DFT results

OH-terminated bixbyite In2O3(111) with a bridging OH density of 3.4 nm⁻², surface In atom (bonded to 6 O; 1.7 Å below the adsorbate-free surface's top heavy atom) beside reacted HCl (split into Cl (on In) and H (on O)), at a coverage of 0.56/nm² by HSE06 ΔSCF on r2SCAN+rVV10 geometries (remark: its lab check passed, but had no case like this; other products may be lower) → core-level In 3d5/2 binding-energy shift (relative to the substrate's own line) 0.40 eV